Calculated properties

Within HSE06+D3(BJ), O at an interstitial site near the interface between the MoS2 monolayer and its amorphous HfO2 overlayer (0.1 Å into the monolayer MoS2 from interface 2, bonded to 3 Hf at charge +2, bonded to 3 Hf at charge -2, Fermi level at the VBM of monolayer MoS2, against O2 molecules) (remark: one site in one model; the defect moves or rebonds away from this site; not checked against measurements) is found to have an E_f (q = +2) of -1.98 eV.